β-PbF2 by GW (G₀W₀@PBE) => theoretical energy band gap 6.45 eV; vs experimental value: band gap 5.0 eV (CaF2 type, approximate)